Computed values

compound	space group	theory	ΔHf [eV atom⁻¹]	experiment
HfTiTe6	Pm, no. 6	r2SCAN+rVV10	-0.66	-
SrCaZnTeO6	Cm, no. 8	MACE-MPA-0+D3(BJ) (machine-learned potential)	-2.26	-
MgCd2Zn2Se5	Imm2	GGA-PBEsol	-0.72	-
CsIrS2	R3m, no. 160	GGA-PBEsol	-0.72	-
MoTa3Nb2C3	P3m1, no. 156	r²SCAN	-0.60	-
SrS2	Immm, no. 71	GGA-PBEsol	-1.41	-
chalcopyrite BeSiN2	I-42d, no. 122	GGA-PBEsol	-1.37	-
Y4As3Sb	Cmmm, no. 65	DFT-LDA	-1.51	-
NaPt2Se3	R-3m	vdW-DF2	-0.56	-
Sr2Sb2O5	C2/m, no. 12	GGA-PBEsol	-1.95	-
vacancy-ordered double perovskite Cs2HfBr6	Fm-3m	HSE	-1.91	formation enthalpy = -1793 kJ/mol (298 K)
La2Au	Fm-3m	r2SCAN+SOC	-0.50	-